Calculations on silicon diffusing interstitially in cubic gallium(III) phosphide (path: the lowest for long-range travel, charge 0) with DFT-PBEsol (remark: a rival form or path lies close; not checked against measurements) yield a minimum eigenvalue of ΔP_ij = P_ij(saddle) − ⟨P_ij(ground state)⟩, averaged over orientations, P being the elastic dipole tensor (positive for expansion) of -5.5 eV, an intermediate principal value of the saddle-point elastic dipole tensor relative to the orientation-averaged ground state (positive = expansive) of -2.1 eV and a largest eigenvalue of ΔP_ij = P_ij(saddle) − ⟨P_ij(ground state)⟩ averaged over orientations (positive for lattice expansion) of 0.2 eV.

With RPBE, we obtain for diffusion of the Ni_Ag-V_Ag complex in face-centered cubic elemental silver (path: the lowest for long-range travel) (remark: a rival form or path lies close; the same calculation in PBEsol missed its lab check) a minimum eigenvalue of ΔP_ij = P_ij(saddle) − ⟨P_ij(ground state)⟩, averaged over orientations, P being the elastic dipole tensor (positive for expansion) of -0.1 eV, an intermediate principal value of the saddle-point elastic dipole tensor relative to the orientation-averaged ground state (positive = expansive) of 1.1 eV and a largest eigenvalue of ΔP_ij = P_ij(saddle) − ⟨P_ij(ground state)⟩ averaged over orientations (positive for lattice expansion) of 4.7 eV.